DFT results

SrPdPtAs2 (P2_1/c) by r2SCAN+rVV10, harmonic → lowest phonon among the waves that double the cell (negative if imaginary) by r2SCAN 29 cm⁻¹, highest phonon at Γ without the LO shift by r2SCAN 231 cm⁻¹, lowest optical phonon at Γ (negative if imaginary) by r2SCAN 51 cm⁻¹, mean phonon frequency by r2SCAN 126 cm⁻¹, zero-point energy by r2SCAN 23.4 meV per atom, ratio of the lowest phonon gap's upper edge to its lower by r2SCAN with dispersion forces (1 if there is no gap) 1
AgCuGa2Te2Se2 (C2) by r2SCAN+rVV10, harmonic → lowest phonon among the waves that double the cell (negative if imaginary) by r2SCAN 32 cm⁻¹, highest phonon at Γ without the LO shift by r2SCAN 231 cm⁻¹, lowest optical phonon at Γ (negative if imaginary) by r2SCAN 36 cm⁻¹, mean phonon frequency by r2SCAN 135 cm⁻¹, zero-point energy by r2SCAN 25.0 meV per atom, ratio of the lowest phonon gap's upper edge to its lower (1 if there is no gap) by r2SCAN 1.12